Measurements on BaN2 (C2/c) find a formation enthalpy of -41 kcal/mol (298 K). We ran GAM on BaN2 (C2/c) and found that its formation enthalpy is -0.38 eV atom⁻¹.